Calculated properties

Q: What does HSE06 give for MgZn<sub>6</sub>S<sub>7</sub> [R3m, No. 160]?
A: The ΔH<sub>f</sub> is -1.03 eV atom⁻¹.

Q: What does MACE-MPA-0 (machine-learned potential) give for Cu8Al [I4/mmm]?
A: The ΔH<sub>f</sub> is -0.09 eV atom⁻¹.

Task: estimate the HSE06 result for Be<sub>2</sub>ZnSe<sub>3</sub> [Cc, No. 9].
Answer: ΔH<sub>f</sub> -0.90 eV atom⁻¹

Q: What does PBEsol give for Rb2BaIrO4 [P-4m2]?
A: The ΔH<sub>f</sub> is -1.56 eV atom⁻¹.

Task: estimate the SevenNet-0 (machine-learned potential) result for SrRhCoSnSi [Imm2, No. 44].
Answer: ΔH<sub>f</sub> -0.60 eV atom⁻¹

Q: What does HSE06 give for BaSn6 [Cmcm]?
A: The ΔH<sub>f</sub> is -0.20 eV atom⁻¹.

Q: What does r2SCAN give for CrCo<sub>4</sub>Ga<sub>3</sub> [P4/mmm, No. 123]?
A: The ΔH<sub>f</sub> is -0.12 eV atom⁻¹.

Q: What does PBEsol give for anatase-type zirconia?
A: The ΔH<sub>f</sub> is -3.52 eV atom⁻¹.
Measurements on ZrO2 (phase not stated) find a formation enthalpy of -1100.6 kJ/mol (298 K).

Q: What does SCAN+rVV10 give for Sc<sub>5</sub>BiSe<sub>4</sub> [Immm, No. 71] (remark: doubtful: it includes the strain energy of another functional's geometry)?
A: The ΔH<sub>f</sub> is -1.57 eV atom⁻¹.

Task: estimate the HSE06 result for Ir<sub>4</sub>In<sub>3</sub>Sn<sub>3</sub> [P2/m, No. 10].
Answer: ΔH<sub>f</sub> -0.30 eV atom⁻¹

Q: What does PBEsol give for NaBaCdSb [P4/nmm, No. 129]?
A: The ΔH<sub>f</sub> is -0.42 eV atom⁻¹.

Q: What does MACE-MPA-0 (machine-learned potential) give for Cu2HgIn2S5 [Cm]?
A: The ΔH<sub>f</sub> is -0.42 eV atom⁻¹.

Task: estimate the WC result for Ti6ScInN2 [P4/mmm] (remark: doubtful: it includes the strain energy of another functional's geometry).
Answer: ΔH<sub>f</sub> -0.98 eV atom⁻¹

Task: estimate the PBEsol result for LaAuAl [C2/m, No. 12].
Answer: ΔH<sub>f</sub> -0.63 eV atom⁻¹

Task: estimate the rev-vdW-DF2 result for VHfTaS<sub>6</sub> [R3, No. 146].
Answer: ΔH<sub>f</sub> -1.28 eV atom⁻¹

Task: estimate the RPA@r²SCAN result for ZnPtSn [F-43m, No. 216].
Answer: ΔH<sub>f</sub> -0.50 eV atom⁻¹

Q: What does r2SCAN give for HfNbSeTe3 [Pm] (remark: doubtful: it includes the strain energy of another functional's geometry)?
A: The ΔH<sub>f</sub> is -0.84 eV atom⁻¹.

Q: What does SevenNet-0 (machine-learned potential) give for NiAg<sub>2</sub>CuIn<sub>2</sub> [P3m1, No. 156]?
A: The ΔH<sub>f</sub> is 0.03 eV atom⁻¹.

Q: What does PBEsol give for Mg<sub>5</sub>PrY<sub>2</sub> [I4/mmm, No. 139]?
A: The ΔH<sub>f</sub> is -0.04 eV atom⁻¹.

Q: What does rSCAN give for mercury telluride [P4<sub>2</sub>/mnm, No. 136] (remark: doubtful: it includes the strain energy of another functional's geometry)?
A: The ΔH<sub>f</sub> is -0.19 eV atom⁻¹.
Experiment gives HgTe (F-43m) a formation enthalpy of -33.89 kJ/mol.

Q: What does r2SCAN give for ZnPb<sub>3</sub>O<sub>4</sub> [Amm2, No. 38]?
A: The ΔH<sub>f</sub> is -1.07 eV atom⁻¹.

Task: estimate the HSE06+D3(BJ) result for VMoS<sub>4</sub> [C2/m, No. 12].
Answer: ΔH<sub>f</sub> -1.05 eV atom⁻¹

Q: What does WC give for ordered Ga<sub>0.4</sub>Al<sub>0.6</sub>N [C2/m, No. 12] (remark: doubtful: it includes the strain energy of another functional's geometry)?
A: The ΔH<sub>f</sub> is -0.84 eV atom⁻¹.

Q: What does HSE06 give for Sr<sub>3</sub>Mg<sub>4</sub>La [P4/mmm, No. 123] (remark: doubtful: it includes the strain energy of another functional's geometry)?
A: The ΔH<sub>f</sub> is -0.08 eV atom⁻¹.

Q: What does LDA give for AlNb<sub>2</sub>Mo [Fm-3m, No. 225]?
A: The ΔH<sub>f</sub> is -0.07 eV atom⁻¹.

Q: What does PET-OMat-S (machine-learned potential) give for Ti<sub>2</sub>NbRuN<sub>4</sub> [P-6m2, No. 187]?
A: The ΔH<sub>f</sub> is -0.86 eV atom⁻¹.

Task: estimate the r2SCAN result for TiWNi<sub>2</sub>Si<sub>4</sub> [P2/m, No. 10].
Answer: ΔH<sub>f</sub> -0.31 eV atom⁻¹

Task: estimate the r2SCAN result for LaAgIn<sub>5</sub> [P4/mmm, No. 123].
Answer: ΔH<sub>f</sub> -0.36 eV atom⁻¹

Q: What does PBEsol give for Co3Si [P63/mmc]?
A: The ΔH<sub>f</sub> is -0.30 eV atom⁻¹.

Q: What does HSE06 give for CdMg<sub>4</sub>S<sub>2</sub>Se<sub>3</sub> [I-4m2, No. 119]?
A: The ΔH<sub>f</sub> is -1.33 eV atom⁻¹.

Task: estimate the r²SCAN+rVV10 result for LuPt<sub>7</sub> [Fm-3m, No. 225] (remark: doubtful: it includes the strain energy of another functional's geometry).
Answer: ΔH<sub>f</sub> -0.55 eV atom⁻¹

Q: What does MACE-MPA-0 (machine-learned potential) give for ScAl<sub>2</sub>BP<sub>4</sub> [Imm2, No. 44]?
A: The ΔH<sub>f</sub> is -0.29 eV atom⁻¹.